DFT results

## wurtzite AlN (P63mc), Sn substituting for Al, 1 in 24
DFT (PBEsol) results
net spin magnetic moment per cell: 0.926 μ_B
largest on-site spin moment: 0.204 μ_B